First-principles data

According to r2SCAN meta-GGA, Pd2InGa2 (Cm) has a mass density of 8.888 g/cc, an average nearest-neighbor distance of 2.626 Å, an average distance from In to its 6 nearest neighbors of 2.775 Å and an average distance from Ga to its 6 nearest neighbors of 2.681 Å.
According to GGA-PBEsol, Sn2LaBi3Pb2O12 (R3) has a mass density of 8.408 g/cc, an average nearest-neighbor distance of 2.156 Å, a cell parameter a of 5.841 Å, a c lattice constant of 32.28 Å, an average distance from Bi to its 3 nearest neighbors of 2.342 Å and an average distance from La to its 3 nearest neighbors of 2.397 Å.
According to HSE06+D3, Ta2Se5 (Pmmn) has a mass density of 5.397 g/cc, an average nearest-neighbor distance of 2.372 Å, a cell parameter a of 4.731 Å, a b-axis lattice constant of 15.14 Å, a c lattice constant of 6.499 Å and an average distance from Ta to its 5 nearest neighbors of 2.503 Å.
At the r2SCAN meta-GGA level, Ru4CoIr7 (C2) shows a mass density of 18.32 g/cc, an average nearest-neighbor distance of 2.652 Å, a cell parameter a of 8.892 Å, a b-axis lattice constant of 8.051 Å, a c lattice constant of 4.650 Å and a ∠(a, c) of the conventional cell of 99.92 deg.